{"formula": "hydrolysis of the Si–Si bond in the SiGe cluster model Si(OH)3-Si(GeH3)3 in aqueous solution", "case": "direct pathway with no adduct intermediate, in pure water, 3 extra water molecules treated explicitly", "xc": "B3LYP-D4/C-PCM", "remark": "this method missed its lab check", "ΔG(lower → upper point) at T = 25 °C using the barrier-determining pair from ωB97M-V [kJ/mol]": 99.5}
{"formula": "Si-N cleavage reaction in the SiN_x wet etch by aqueous NH3 (model cluster Si(NHSiH3)3-NH2)", "case": "explicit solvation by 3 further H2O, 1 mol dm⁻³ etchant, by an associative mechanism", "xc": "B3LYP-D4/C-PCM", "remark": "this method missed its lab check; ωB97M-V's Si-N barriers are far below those from measured etch rates", "ΔG(lower → upper point) at T = 25 °C using the barrier-determining pair from ωB97M-V [kJ/mol]": 84.0}
{"formula": "Si–H bond breaking by F⁻ attack on Si(SiH3)(SnH3)(OH)-H in water (cluster model for SiGeSn)", "case": "explicit solvation by 3 further H2O, 1 mol dm⁻³ etchant, by an associative mechanism", "xc": "B3LYP-D4/C-PCM", "remark": "this method missed its lab check", "ΔG(lower → upper point) at T = 25 °C using the barrier-determining pair from ωB97M-V [kJ/mol]": 95.9}
{"formula": "aqueous cleavage of the Si-O bond of Si(CH2CH2CF3)(CH3)2-OSiH3 (a cluster model of a silylated oxide or low-k film) by F⁻", "case": "explicit solvation by 3 further H2O, 1 mol dm⁻³ etchant, by an associative mechanism", "xc": "B3LYP-D4/C-PCM", "remark": "this method missed its lab check", "ΔG(lower → upper point) at T = 25 °C using the barrier-determining pair from ωB97M-V [kJ/mol]": 98.4}
{"formula": "wet-etch step in which HF and H3O⁺ cleave the Si-O bond of Si(CF3)(OH)2-OSiH3, a cluster representing a low-κ film or a silane monolayer, in aqueous solution", "case": "3 more waters included explicitly, 1 mol dm⁻³ etchant with its components already associated, proceeds associatively", "xc": "B3LYP-D4/C-PCM", "remark": "this method missed its lab check", "ΔG(lower → upper point) at T = 25 °C using the barrier-determining pair from ωB97M-V [kJ/mol]": 45.1}
{"formula": "Si-O bond hydrolysis of Si(OH)3-OH with HF assistance in aqueous medium", "case": "explicit solvation by 3 further H2O, 1 mol dm⁻³ etchant, by an associative mechanism", "xc": "B3LYP-D4/C-PCM", "remark": "this method missed its lab check", "ΔG(lower → upper point) at T = 25 °C using the barrier-determining pair from ωB97M-V [kJ/mol]": 82.0}
{"formula": "Si-C scission of SiF3-C2H5 by F⁻ in water, modelling a low-k film before or after plasma exposure", "case": "explicit solvation by 3 further H2O, 1 mol dm⁻³ etchant, by an associative mechanism", "xc": "B3LYP-D4/C-PCM", "remark": "this method missed its lab check", "ΔG(lower → upper point) at T = 25 °C using the barrier-determining pair from ωB97M-V [kJ/mol]": 140.5}
{"formula": "ZrF3-OSi(OH)3 (cluster model of zirconium silicate) undergoing acid hydrolysis of its Zr-O bond by H3O⁺ in water", "case": "explicit solvation by 3 extra waters, 1 molar etchant, hydrolytic mechanism", "xc": "B3LYP-D4/C-PCM", "remark": "this method missed its lab check; B3LYP-D4 and ωB97M-V disagree, so the saddle may be misplaced; the metal has fewer neighbors than in many solids, so may react far more easily than its film; the metal may hold too few waters; ωB97M-V's barriers on metals are below measured ones; forms with a further bridge, which can be much lower, were left out", "ΔG(lower → upper point) at T = 25 °C using the barrier-determining pair from ωB97M-V [kJ/mol]": 49.5}